Computed values

Task: estimate the rev-vdW-DF2 result for SiH3I(ads) → SiH3(ads) + I(ads) on Ni-terminated δ-Ni2Si(100) (axes b < a < c) (remark: not checked against measurements).
Answer: energy change of the surface reaction, each species adsorbed on its own -0.89 eV

Q: What does TASK on r²SCAN geometries give for germanium (space group Fd-3m) with a substitutional bismuth concentration of 1.4×10²¹ atoms/cm³ (3.12 at.%) (neutral dopants on a regular lattice, r2SCAN cell of the dopant-free crystal, SOC off, L valley used for the CBM) (remark: the same calculation in HSE06 missed its lab check; the sampled k-points may miss some valleys)?
A: The m*_opt (electrons) is 0.195 m_0 and the intraband plasma frequency is 3.11 eV.

Task: estimate the ωB97M-V//ωB97X-D3(BJ) result for gaseous RhCl3⁻ (anion of: rhodium trichloride) (remark: a ground state's spin is unsure).
Answer: ground state multiplicity M 4

Task: estimate the r²SCAN ΔSCF result for a complex of As incorporated on the Si sublattice and interstitial N in 4H-SiC (4H polytype, charge 0, on the Si site with 4 C at 1.89 to 1.90 Å, atom: As with 4 C at 1.88 to 1.93 Å, part of the defect) (remark: such values missed their lab check).
Answer: As 3d core-level binding energy shift relative to substitutional As on the Si site in charge state +1 -0.78 eV, As 3d initial-state CLS vs. As_Si (q = +1) -0.74 eV and final-state component of the As 3d CLS (vs. As_Si with q = +1) -0.04 eV

Q: What does DFT-HSE06 give for an oxygen divacancy in bixbyite Sc2O3 (ground-state configuration in each charge state) (remark: the supercell may bias an open shell's anisotropy; not checked against measurements)?
A: The formation enthalpy change ΔHf of the defect (q = +1, EF = E_VBM) at -1.5% hydrostatic volumetric strain is 5 meV, the formation enthalpy change ΔHf of the defect (q = +1, EF = E_VBM) at +1.5% hydrostatic volumetric strain is -16 meV, the strain-induced change in formation energy of the defect in charge state +1 with the Fermi level at the valence band maximum, most favourable orientation, (001) biaxial strain of -2% is 30 meV, the strain-induced change in formation energy of the defect in charge state +1 with the Fermi level at the valence band maximum, most favourable orientation, (001) biaxial strain of +2% is 19 meV, the strain-induced shift in formation energy for the lowest-energy defect orientation, uniaxial stress along [110], -1% strain, q = +1, EF = E_VBM is -21 meV and the strain-induced shift in formation energy for the lowest-energy defect orientation, uniaxial stress along [110], +1% strain, q = +1, EF = E_VBM is -16 meV.

Q: What does LAK on r²SCAN geometries give for a Ga atom (bonded to 4 O; 3.45 Å from the defect) at an O vacancy (charge +2; the missing O was bonded to 1 In and 2 Ga; nearest metals Ga at 2.1 Å, In at 2.4 Å, Ga at 2.5 Å, Ga at 3.2 Å and Ga at 3.4 Å) in amorphous mixed oxide of indium, gallium and zinc in the atomic proportions 1:2:1 (remark: such values missed their lab check; a learned potential made the glass)?
A: The gallium-71 quadrupolar coupling C_Q is 6.8 MHz.

Task: estimate the DFT-r2SCAN result for the Σ5 (201) twin boundary in B20 CoSi (remark: not checked against measurements; r2SCAN probably overstates its magnetism).
Answer: work of separation into two free surfaces 3.29 J m⁻²

Task: estimate the harmonic transition-state theory on r²SCAN+rVV10//rev-vdW-DF2 result for the reaction Co(acac)* → Co* + acac* on Al/Co-terminated CoAl(110) (acac: acetylacetonate) (remark: the same calculation in rev-vdW-DF2 missed its lab check on barriers; the energy of spin polarization is rev-vdW-DF2's; the program warned about an electronic state; may be too high, as its change with spin is borrowed; DFT didn't follow the whole path; the slab's lower magnetic state isn't used).
Answer: decadic logarithm of the forward rate coefficient in s⁻¹ at 200 °C 0.7, decadic logarithm of the forward rate coefficient in s⁻¹ at 300 °C 3.0, decadic logarithm of the forward rate coefficient in s⁻¹ at 400 °C 4.6 and log10(k_rev/s⁻¹) at 300 °C, per site at unit coverages 4.2